Simulation summary

InGaZnO4 in the amorphous phase, O atom (bonded to 1 In, 1 Ga and 1 Zn; 3.48 Å from the defect) at interstitial H (charge -1; as H on metal; nearest metals In at 1.9 Å, Ga at 2.0 Å, Zn at 2.6 Å, Ga at 3.1 Å and Zn at 3.4 Å); DFT (r2SCAN) (remark: such values missed their lab check; a learned potential made the glass; usually not the lowest form at this charge; the sign means little, as η is near 1); nuclear quadrupole coupling constant C_Q of ¹⁷O 3.28 MHz; EFG asymmetry parameter η 0.97